First-principles data

[r²SCAN+rVV10] germanium(IV) oxide (P-3m1): heat of formation = -1.71 eV per atom; vs experiment: GeO2 (phase not stated): formation enthalpy = -580 kJ/mol (298 K)
[r2SCAN meta-GGA] CNZr2 (R-3m): heat of formation = -1.53 eV per atom